[r2SCANh] Zn8Hg7PbS16 (P1, no. 1): computed VBM–CBM gap = 1.45 eV
[HSE] Sn3NaK3Se8 (P4/nbm, no. 125): computed VBM–CBM gap = 2.40 eV [lab value: Sn3NaK3Se8 (tetragonal): band gap 2.2 eV]
[HSE] In32Sc15YO72 (P3, no. 143): computed VBM–CBM gap = 3.98 eV
[HSE] VCa3NaN4 (P-1, no. 2): computed VBM–CBM gap = 2.88 eV